When InZn2Pt9 (P4/mmm) is calculated with r²SCAN, the occupation n_5d per Pt atom is 9.0, the occupied Pt 5d band center relative to the Fermi level is -3.25 eV, the occupation n_3d per Zn atom is 10, the occupied Zn 3d band center relative to the Fermi level is -7.05 eV, the occupation n_5s per In atom is 1.2 and the occupied In 5s band center relative to the Fermi level is -6.50 eV. We ran r²SCAN on GaKH2 (Cmcm) and found that its occupation n_3p per K atom is 6.0, its occupied K 3p band center relative to the valence band maximum is -14.86 eV, its occupation n_4s per Ga atom is 1.0, its occupied Ga 4s band center relative to the valence band maximum is -7.07 eV, its occupation n_4p per Ga atom is 2.4 and its occupied Ga 4p band center relative to the valence band maximum is -2.79 eV. When Al2Cu3PdZr2 (P3m1) is calculated with r²SCAN, the occupation n_4d per Zr atom is 3.1, the occupied Zr 4d band center relative to the Fermi level is -2.35 eV, the occupation n_4d per Pd atom is 9.2, the occupied Pd 4d band center relative to the Fermi level is -4.03 eV, the occupation n_3d per Cu atom is 9.7 and the occupied Cu 3d band center relative to the Fermi level is -3.62 eV. We ran r²SCAN on OsAg3I2F6 (C2/m) and found that its occupation n_2p per F atom is 5.5 and its occupied F 2p band center relative to the valence band maximum is -5.02 eV. We ran r²SCAN+rVV10 on KTlBeI4 (P21/m) and found that its occupation n_3p per K atom is 6.0, its occupied K 3p band center relative to the valence band maximum is -12.79 eV, its occupation n_6s per Tl atom is 2.0, its occupied Tl 6s band center relative to the valence band maximum is -3.86 eV, its occupation n_6p per Tl atom is 0.9 and its occupation n_5p per I atom is 5.3. When stannite-type copper cobalt tin selenide is calculated with r²SCAN, the occupation n_5p per Sn atom is 2.0, the occupation n_4p per Se atom is 4.7 and the occupied Se 4p band center relative to the valence band maximum is -3.75 eV. We ran r²SCAN+U on CuMnPdO4 (Imma) and found that its occupation n_3d per Cu atom is 9.7, its occupied Cu 3d band center relative to the valence band maximum is -1.52 eV, its occupation n_3d per Mn atom is 4.9, its occupied Mn 3d band center relative to the valence band maximum is -4.21 eV, its occupation n_4d per Pd atom is 8.0 and its occupied Pd 4d band center relative to the valence band maximum is -4.46 eV. We ran r²SCAN on Al2Pd8Sb (C2/m) and found that its occupation n_4d per Pd atom is 9.4, its occupied Pd 4d band center relative to the Fermi level is -3.02 eV, its occupation n_3p per Al atom is 2.0, its occupied Al 3p band center relative to the Fermi level is -3.90 eV, its occupation n_5s per Sb atom is 1.5 and its occupied Sb 5s band center relative to the Fermi level is -10.28 eV. We ran r²SCAN+rVV10 on lüneburgite (Mg3[BPO4(OH)3]2·6H2O) and found that its occupation n_1s per H atom is 0.4, its occupied H 1s band center relative to the valence band maximum is -6.63 eV, its occupation n_2p per B atom is 1.1, its occupied B 2p band center relative to the valence band maximum is -5.63 eV, its occupation n_3p per P atom is 1.1 and its occupied P 3p band center relative to the valence band maximum is -4.67 eV. We ran r²SCAN on BaCoOS (Cmcm) and found that its occupation n_3p per S atom is 5.1 and its occupied S 3p band center relative to the valence band maximum is -2.96 eV. When Ru2FeSn (Fm-3m) is calculated with r²SCAN, the occupation n_4d per Ru atom is 7.6, the occupied Ru 4d band center relative to the Fermi level is -2.20 eV, the occupation n_3d per Fe atom is 6.4, the occupied Fe 3d band center relative to the Fermi level is -3.47 eV, the occupation n_5s per Sn atom is 1.3 and the occupied Sn 5s band center relative to the Fermi level is -8.54 eV. When AuCuLa2 (Amm2) is calculated with r²SCAN, the occupation n_5d per La atom is 2.3, the occupied La 5d band center relative to the Fermi level is -1.88 eV, the occupation n_4f per La atom is 0.2, the occupied La 4f band center relative to the Fermi level is -1.84 eV, the occupation n_3d per Cu atom is 9.7 and the occupied Cu 3d band center relative to the Fermi level is -3.06 eV.